Calculated properties

At the r2SCAN+rVV10 level, the (102) surface of LiSr4BiTe3 (Pnma) shows a VBM depth below vacuum of 3.87 eV.

According to r2SCAN meta-GGA, Al6Ga5Mg2Li11O24 (#12) has a modulus of rigidity of 105 GPa and an E-modulus of 256 GPa.

At the HSE06 hybrid DFT level, Ti3ZrNiMgO10 (#10) shows a net magnetization of 0.00 Bohr magnetons per atom.

According to r2SCANh, SnBe7Cu16SrSi7Te32 (#111) has an average volume per atom of 26.0 Å3/atom.

At the HSE06 hybrid DFT level, Ta4Cd3HgO14 (#12) shows a formation enthalpy of -2.21 eV atom⁻¹.

According to r2SCAN meta-GGA, Ni7Sr14O27 (#71) has a bulk modulus B of 121 GPa.

At the HSE06 with spin-orbit coupling level, BiSbSe3 (R3m) shows a calculated energy gap of 0.15 eV.

According to r2SCAN+rVV10, RaTiO3 (P4mm) has a net magnetization of 0.00 Bohr magnetons per atom.